Calculated properties

compound; space group; theory; remark; electron band mass [m_0]
orthorhombic Zr₂PbBaO₆; No. 25; LAK; doubtful; 0.74